Calculated properties

With DD-r2SCAN, we obtain for interstitial C in monoclinic HfO2 (P21/c) (net spin 0 μB at charge +2 and 1 μB at charge +1) (remark: from an extrapolated curve; such barriers missed their lab check, and real ones can be far lower) a classical capture barrier from the configuration-coordinate curves (electron capture at charge +2) of 0.49 eV.
Calculations on an O atom (neighbours Ga at 1.89 Å (which has 4 O), Ga at 2.08 Å (5 O), In at 2.27 Å (6 O), In at 2.31 Å (4 O); 2.75 Å from the defect) at an O vacancy holding one H (charge 0; as H on metal; the missing O was bonded to 1 In, 1 Ga and 1 Zn; nearest metals Ga at 1.8 Å, Zn at 2.1 Å, In at 2.5 Å, Zn at 2.7 Å and Zn at 3.2 Å) in amorphous InGaZnO4 with HSE06 on r2SCAN geometries (remark: not checked against measurements; a learned potential made the glass; it may ionize in a larger cell; this form is never the stable one in HSE06) yield an isotropic ¹⁷O hyperfine coupling of -86.0 MHz, a principal ¹⁷O hyperfine value (smallest in size) of -76.0 MHz, a principal ¹⁷O hyperfine value (middle in size) of -76.0 MHz and a principal ¹⁷O hyperfine value (largest in size) of -107 MHz.
With rev-vdW-DF2//r2SCAN+rVV10, we obtain for the reaction Mo(CO)6 → Mo(CO)5* + CO* at a full inhibitor layer of trimethylamine (bound by NMe3 → C3H8N* + ½ H2; 3.4 per nm²) on pristine W(110) (1.48 nm² cell) (remark: not checked against measurements; other bonds change too; the inhibitors move aside, over an unknown barrier; the top may be a constrained point on the way into the layer) a transition-state energy (relative to the separated reactants) of 0.55 eV and a shift of the transition-state energy by the inhibitor (inhibited less uninhibited surface, each at its best site) of 5.39 eV.
Calculations on the reaction N-H* + RuCpEt(CO)2 → N-RuEt(CO)2* + CpH (RuCpEt(CO)2 = dicarbonyl(cyclopentadienyl)(ethyl)ruthenium) at a full inhibitor layer of acetylacetone (enol) (bound by Hacac + NH2* → C5H7O2* + NH3; 3.4 per nm²), less one molecule per cell, on amorphous Si₃N₄ with surface densities of 4.3 NH₂ and 4.3 NH per nm² (1.16 nm² cell, gas at 10 Pa) with transition-state theory on rev-vdW-DF2//r2SCAN+rVV10 (remark: not checked against measurements; an unconfirmed saddle; its edge-sharing tetrahedra may be unusually reactive; one patch of a glass that a learned potential made; the separated products may be too high; the slab has a lower form; with estimated vibrations) yield a log10 of the net rate per site in s⁻¹, ignoring competing reactions (150 °C) of -23.7, a log10 of the net rate per site in s⁻¹, ignoring competing reactions (250 °C) of -19.5 and a log10 of the net rate per site in s⁻¹, ignoring competing reactions (350 °C) of -16.6.
Calculations on the reaction O-H* + HfCl4 → O-HfCl3* + HCl at a full inhibitor layer of bis(dimethylamino)dimethylsilane (bound by SiMe2(NMe2)2 + H* → SiC4H12N* + C2H7N; 2.1 per nm²) on amorphous SiO2 with 4.1 OH per nm² (1.45 nm² cell) with HSE06-D3(BJ)//r2SCAN+rVV10 (remark: not checked against measurements; one patch of a glass that a learned potential made; the slab has a lower form) yield a reaction energy (from the separated reactants to the adsorbed products) of -0.76 eV and a reaction energy (from the separated reactants to the separated products) of -0.37 eV.
Calculations on the reaction CHCHCHCCH* → CHCHCH* + CHC* on Hf/N-terminated HfN(100) with RPBE//rev-vdW-DF2 (remark: the program warned about an electronic state) yield an activation barrier from the adsorbed reactant of 1.07 eV.
Calculations on the reaction Ru(cymene)(chd) → Ru(cymene)* + chd* (Ru(cymene)(chd) = (1,3-cyclohexadiene)(p-cymene)ruthenium) at a full inhibitor layer of butanethiol (bound by BuSH → C4H9S* + ½ H2; 5.7 per nm²), less one molecule per cell, on bare Ru(0001) (1.57 nm² cell, gas at 10 Pa) with transition-state theory on optB88-vdW//r2SCAN+rVV10 (remark: not checked against measurements; from a constrained structure, not a true saddle; the final products' energy is unknown; with estimated vibrations) yield a log10 of the net rate per site in s⁻¹, ignoring competing reactions (150 °C) of -63.3, a log10 of the net rate per site in s⁻¹, ignoring competing reactions (250 °C) of -51.7 and a log10 of the net rate per site in s⁻¹, ignoring competing reactions (350 °C) of -43.9.
With rev-vdW-DF2 in Quantum ESPRESSO on VASP's geometries, we obtain for an AbA-BaB-stacked bilayer of Janus H-WSTe (Te-W-S, bottom to top) on WSe₂ (sites lettered from the bottom, anions in capitals, strained to a common lattice) (remark: not checked against measurements; a Janus layer's step is sensitive to this code's pseudopotentials) an electrostatic potential step (vacuum above minus below) of -1259.3 mV.
With rev-vdW-DF2//r2SCAN+rVV10, we obtain for SiH₄ on hydroxyl-covered wurtzite ZnO(0001), bridging OH density 5.6 nm⁻² (coverage 0.92 per nm², intact) (remark: not checked against measurements; the slab has an unscreened polarization field; at best metastable, as a reacted form is lower in r2SCAN+rVV10; a bond of the surface opens) an adsorption energy (negative if bound) of -0.65 eV.
Calculations on an unsupported (100) nanosheet comprising 6 cationic layers of t-ZrO₂ (P42/nmc) (indexed on a 3.6 × 3.6 × 5.2 Å cell, bare) with r2SCAN+rVV10 (remark: not checked against measurements; the film left that phase as it relaxed, and what it became depends on the search) yield a mean bond length of O bound to 3 cations (at the surface) of 2.15 Å and a mean Bader charge of O bound to 3 cations (at the surface) of -1.32 e.
Calculations on a full inhibitor layer of hexanethiol (bound by HexSH → C6H13* + S* + ½ H2) on pristine Mo(110) (1.54 nm² cell, 2.6 molecules per nm²) with r2SCAN+rVV10 (remark: the first product reacted further; this form may be reached only by further steps) yield a diameter of the widest opening once the most weakly held molecule is removed of 4.2 Å, a fraction of the surface covered by the molecules' van der Waals spheres of 0.91, a diameter of the widest opening of 1.4 Å and a mean height of the molecules' top atoms above the surface of 6.7 Å.
Calculations on an isolated pair of neutral B and Cd atoms (lowest electronic state found, spin-unrestricted) with scalar-relativistic MP2 (remark: unlike r2SCAN's) yield a net number of unpaired spins (0.5 Å apart) of 1, a net number of unpaired spins (0.9 Å apart) of 1, a net number of unpaired spins (1.5 Å apart) of 1 and a net number of unpaired spins (1.6 Å apart) of 1.